Task: estimate the GGA-PBEsol result for TiNb3Li4 (space group Im-3m) (remark: doubtful: the cell and its end members may not have kept one structure).
Answer: excess enthalpy over a mechanical mixture of Pm-3m NbLi and Pm-3m TiLi -14.08 meV/atom